Calculated properties

| Compound | Case | Functional | Remark | Result |
|---|---|---|---|---|
| GeH(NH2)2⁺ → Ge(NH2)2⁺ + H (gas phase) | - | ωB97M-V//ωB97X-D3(BJ) | not checked against measurements | ΔE of dissociation at 0 K 3.55 eV |
| one excess Y atom in hydrogenated a-SiCN at 39 at.% H | total charge +1, EF halfway between the band edges, sample mean over cells with the metal at each cell's lowest-energy site | PBEsol on r²SCAN geometries | not checked against measurements; the glass is a bond-switching model | solution energy relative to bulk Y -0.81 eV; incorporation energy relative to an isolated Y atom -5.42 eV |